According to LDA, Ge in Si(001) exposed to As at Δμ_As = −0.06 eV has an E_surf of 0.465 J/m^2, a critical Δμ for surface clearing of -0.933 eV, an average surface stress of 1.93 N/m, a distance in μ from phase coexistence of 0.87 eV and an E_segr of -0.0146 eV.
At the DFT-r2SCAN level, Sn in Ge(001) at +3.8% strain under Cl at Δμ = −0.09 eV shows an E_surf of 0.308 J/m^2, a critical Δμ for surface clearing of -0.875 eV, an average surface stress of 0.00871 N/m, a distance in μ from phase coexistence of 0.080 eV and an E_segr of -0.169 eV.